Calculated properties

r2SCAN+rVV10 run on trigonal BaAs2O6 (P-31m, trigonal) finished: magnetic moment per atom = 0.00 Bohr magnetons per atom
r2SCAN run on hexagonal SrRh3Pb2 (P6/mmm, hexagonal) finished: D_calc = 10.19 g/cm3, atomization energy per atom = 4.25 eV/atom, electronic density of states at the Fermi level N(EF) = 0.47 per eV per atom
HSE06 run on Cs2LiAlH6 (P-3m1) finished: calculated VBM–CBM gap = 3.74 eV
r2SCAN run on hexagonal YMgGe (P-62m, hexagonal) finished: largest atomic magnetic moment = 0.28 μ_B, magnetisation μ0M = 0.16 T, Fermi-level spin polarization magnitude = 13 %
r2SCAN run on CaAu4Al8 (I4/mmm) finished: volume per atom = 17.4 A^3/atom
r2SCAN+rVV10 run on orthorhombic dicalcium lead tetraoxide (Ca2PbO4) (Pbam, orthorhombic) finished: G = 61 GPa, Young's modulus E = 156 GPa
r2SCAN run on ScNiBe (Cmcm) finished: formation energy per atom = -0.38 eV/atom
r2SCAN+rVV10 run on tetragonal Hf2RhIrBi2 (P-4m2, tetragonal) finished: magnetic moment per atom = 0.00 Bohr magnetons per atom
r2SCAN run on trigonal Ta4RuC3 (P3m1, trigonal) finished: volume per atom = 12.4 A^3/atom
HSE06 run on orthorhombic lead difluoride finished: calculated Eg^dir = 5.87 eV, D_calc = 8.17 g/cm3, formation energy with respect to competing phases = 17 meV per atom; vs measured: density 8.37 g/cm³ (α, PbCl2 type, X-ray); PbF2 (cubic, Fm-3m): band gap 5.0 eV
PBEsol run on tetragonal sodium iron arsenide (NaFeAs) (P4/nmm, tetragonal) finished: formation energy per atom = -0.30 eV/atom
PBE run on tetragonal magnesium difluoride (MgF2) (P42/m, tetragonal) finished: magnetic moment per atom = 0.00 Bohr magnetons per atom